1. TiAlB4 in P6/mmm: DFT-PBEsol volume 8 Å³ per atom